Computed values

[r²SCAN+DMFT at 600 K with U = 6.6 eV and a fixed double counting, paramagnetic] Fe5NiB2 in I4/mcm, No. 140, u: 6.6, double counting: fixed, bands: r2scan, kelvin: 600: computed paramagnetic-phase band gap from dynamical mean-field theory = 0.0 eV, largest long-lived local moment of the paramagnet along a single axis from dynamical mean-field theory = 1.32 μB, maximum DMFT instantaneous local moment √⟨m_z²⟩ = 2.12 μB
[r²SCAN+DMFT at 600 K with a fixed double counting, paramagnetic] Mn5Ir in Cmmm: computed paramagnetic-phase band gap from dynamical mean-field theory = 0.0 eV, maximum DMFT instantaneous local moment √⟨m_z²⟩ = 3.46 μB, largest long-lived local moment of the paramagnet along a single axis from dynamical mean-field theory = 3.20 μB
[PBEsol+DMFT at 600 K with a fixed double counting, paramagnetic] BaMn2Ru4O11 in C2/c, No. 15, double counting: fixed, bands: pbesol, kelvin: 600: computed paramagnetic-phase band gap from dynamical mean-field theory = 0.0 eV, largest long-lived local moment of the paramagnet along a single axis from dynamical mean-field theory = 4.54 μB, maximum DMFT instantaneous local moment √⟨m_z²⟩ = 4.60 μB
[PBEsol+DMFT at 600 K with a fixed double counting, paramagnetic] CuMn5S8 in F-43m: computed paramagnetic-phase band gap from dynamical mean-field theory = 0.0 eV, maximum DMFT instantaneous local moment √⟨m_z²⟩ = 4.26 μB, DMFT persistent local moment = 4.17 μB
[r²SCAN+DMFT at 600 K with a fixed double counting, paramagnetic] Ti3Ni4As4 in Immm, No. 71, double counting: fixed, bands: r2scan, kelvin: 600: computed paramagnetic-phase band gap from dynamical mean-field theory = 0.0 eV, DMFT mass renormalization = 1.25, electronic specific heat coefficient γ per formula unit from dynamical mean-field theory = 18.6 mJ/(mol K²), largest long-lived local moment of the paramagnet along a single axis from dynamical mean-field theory = 0.18 μB, maximum DMFT instantaneous local moment √⟨m_z²⟩ = 1.58 μB
[PBEsol+DMFT at 600 K with a fixed double counting, paramagnetic] LiCo2Ni5 in Fmm2, No. 42: computed paramagnetic-phase band gap from dynamical mean-field theory = 0.0 eV, DMFT mass renormalization = 2.20, electronic specific heat coefficient γ per formula unit from dynamical mean-field theory = 146.8 mJ/(mol K²), maximum DMFT instantaneous local moment √⟨m_z²⟩ = 1.66 μB, largest long-lived local moment of the paramagnet along a single axis from dynamical mean-field theory = 1.00 μB
[r²SCAN+DMFT at 600 K with a fixed double counting, paramagnetic] Ti4TaB6 in Amm2, No. 38, double counting: fixed, bands: r2scan, kelvin: 600: computed paramagnetic-phase band gap from dynamical mean-field theory = 0.0 eV, DMFT mass renormalization = 1.11, electronic specific heat coefficient γ per formula unit from dynamical mean-field theory = 9.4 mJ/(mol K²), largest long-lived local moment of the paramagnet along a single axis from dynamical mean-field theory = 0.08 μB, maximum DMFT instantaneous local moment √⟨m_z²⟩ = 1.56 μB
[PBEsol+DMFT at 600 K with a fixed double counting, paramagnetic] Fe3Co2 in R-3m: computed paramagnetic-phase band gap from dynamical mean-field theory = 0.0 eV, maximum DMFT instantaneous local moment √⟨m_z²⟩ = 2.58 μB, largest long-lived local moment of the paramagnet along a single axis from dynamical mean-field theory = 2.23 μB
[r²SCAN+DMFT at 600 K with a fixed double counting, paramagnetic] Ni2Ga2Si in P-3m1, No. 164: computed paramagnetic-phase band gap from dynamical mean-field theory = 0.0 eV, DMFT mass renormalization = 1.11, electronic specific heat coefficient γ per formula unit from dynamical mean-field theory = 2.8 mJ/(mol K²), maximum DMFT instantaneous local moment √⟨m_z²⟩ = 0.96 μB, largest long-lived local moment of the paramagnet along a single axis from dynamical mean-field theory = 0.00 μB
[r²SCAN+DMFT at 600 K with a fixed double counting, paramagnetic] V2Al in Fmmm, No. 69: computed paramagnetic-phase band gap from dynamical mean-field theory = 0.0 eV, DMFT mass renormalization = 1.26, maximum DMFT instantaneous local moment √⟨m_z²⟩ = 1.85 μB, largest long-lived local moment of the paramagnet along a single axis from dynamical mean-field theory = 0.21 μB
[r²SCAN+DMFT at 600 K with a fixed double counting, paramagnetic] TaRhGe in Pnma: computed paramagnetic-phase band gap from dynamical mean-field theory = 0.0 eV, DMFT mass renormalization = 1.05, electronic specific heat coefficient γ per formula unit from dynamical mean-field theory = 1.0 mJ/(mol K²), instantaneous local moment (DFT+DMFT) = 1.191 μB, DMFT persistent local moment = 0.01 μB
[PBEsol+DMFT at 600 K with a fixed double counting, paramagnetic] In2Nb3S6 in R32, No. 155: computed paramagnetic-phase band gap from dynamical mean-field theory = 0.0 eV, DMFT mass renormalization = 1.11, electronic specific heat coefficient γ per formula unit from dynamical mean-field theory = 8.0 mJ/(mol K²), instantaneous local moment (DFT+DMFT) = 1.693 μB, DMFT persistent local moment = 0.13 μB
[PBEsol+DMFT at 600 K with a fixed double counting, paramagnetic] TiTa8 in I4/mmm: computed paramagnetic-phase band gap from dynamical mean-field theory = 0.0 eV, DMFT mass renormalization = 1.04, electronic specific heat coefficient γ per formula unit from dynamical mean-field theory = 34.2 mJ/(mol K²), maximum DMFT instantaneous local moment √⟨m_z²⟩ = 1.63 μB, largest long-lived local moment of the paramagnet along a single axis from dynamical mean-field theory = 0.26 μB
[PBEsol+DMFT at 600 K with a fixed double counting, paramagnetic] TiS in P63/mmc, double counting: fixed, bands: pbesol, kelvin: 600: computed paramagnetic-phase band gap from dynamical mean-field theory = 0.0 eV, DMFT mass renormalization = 1.33, electronic specific heat coefficient γ per formula unit from dynamical mean-field theory = 4.8 mJ/(mol K²), largest long-lived local moment of the paramagnet along a single axis from dynamical mean-field theory = 0.21 μB, maximum DMFT instantaneous local moment √⟨m_z²⟩ = 1.63 μB
[PBEsol+DMFT at 600 K with a fixed double counting, paramagnetic] HfNi2B2 in I4/mmm: computed paramagnetic-phase band gap from dynamical mean-field theory = 0.0 eV, DMFT mass renormalization = 1.19, electronic specific heat coefficient γ per formula unit from dynamical mean-field theory = 6.3 mJ/(mol K²), maximum DMFT instantaneous local moment √⟨m_z²⟩ = 1.07 μB, largest long-lived local moment of the paramagnet along a single axis from dynamical mean-field theory = 0.09 μB
[r²SCAN+DMFT at 600 K with a fixed double counting, paramagnetic] VTe in P4/nmm, No. 129: computed paramagnetic-phase band gap from dynamical mean-field theory = 0.0 eV, maximum DMFT instantaneous local moment √⟨m_z²⟩ = 1.97 μB, largest long-lived local moment of the paramagnet along a single axis from dynamical mean-field theory = 0.64 μB